{"formula": "bare CoSi2(111), ending in a Si-Co-Si trilayer", "case": "surface Co atom (bonded to 7 Si, and to Si of the adsorbate; 0.4 Å below the adsorbate-free surface's top heavy atom) beside reacted SiHCl3 (split into Cl2Si (on Co and Si), H (on Si) and Cl (on Co and Si)), coverage 0.91 per nm²", "xc": "PBEsol ΔSCF on r2SCAN+rVV10 geometries", "remark": "its lab check passed, but had no case like this; other products may be lower", "EB(Co 2p3/2) − EB(substrate Co 2p3/2) [eV]": 0.33}
{"formula": "bare Co(0001)", "case": "surface Co atom (bonded to 9 Co, and to O of the adsorbate; 0.1 Å above the adsorbate-free surface's top heavy atom; one of 2 alike) beside intact adsorbed acetic acid, coverage 1.19 per nm²", "xc": "PBEsol ΔSCF on r2SCAN+rVV10 geometries", "remark": "about the mean of a spin-split line", "EB(Co 2p3/2) − EB(substrate Co 2p3/2) [eV]": -0.24}